Simulation summary

crystal & space group & case & functional & result \\
\hline
Mg2Ti2NbN5 & Pnma & - & DFT (r2SCAN) & G 186 GPa; E-modulus 443 GPa \\
YbNiC2 & Amm2 & - & DFT (r2SCAN) & G 96 GPa; E-modulus 235 GPa \\
Y2NiPt & Pmc21 & - & DFT (r2SCAN) & G 26 GPa; E-modulus 71 GPa \\
Re3SiAs6 & Fmm2 & - & r²SCAN+rVV10 & G 125 GPa; E-modulus 306 GPa \\
Ni3Pt3Ge2Si & P-62m & non-spin-polarized & DFT (r2SCAN) & G 57 GPa; E-modulus 157 GPa \\
mohite (dicopper tin trisulfide) & - & - & DFT (r2SCAN) & G 29 GPa; E-modulus 78 GPa \\
TiMo2C3 & P-3m1 & - & DFT (r2SCAN) & G 169.8 GPa; E-modulus 433 GPa \\
Li3Lu3C2Cl4 & P-3m1 & - & DFT (r2SCAN) & G 43.3 GPa; E-modulus 105 GPa \\
MgHf2Ga2 & P4/mbm & - & DFT (PBE) & G 67 GPa; E-modulus 165 GPa \\
TiHg & P4/mmm & - & DFT (r2SCAN) & G 53 GPa; E-modulus 139 GPa \\
BeB2S4 & I-4 & - & DFT (r2SCAN) & G 77.8 GPa; E-modulus 184 GPa \\
L10 iron palladium & - & - & DFT (r2SCAN) & G 73 GPa; E-modulus 193 GPa \\
ScMg3Cu4 & Im-3m & - & DFT (r2SCAN) & G 38 GPa; E-modulus 99 GPa \\
LaPd2Al3 & P6/mmm & - & DFT (r2SCAN) & G 57 GPa; E-modulus 146 GPa \\
CaAgBi & P63mc & - & r²SCAN+rVV10 & G 28 GPa; E-modulus 72 GPa \\
TlBaBiSnTe5 & Cmc21 & - & r²SCAN+rVV10 & G 15 GPa \\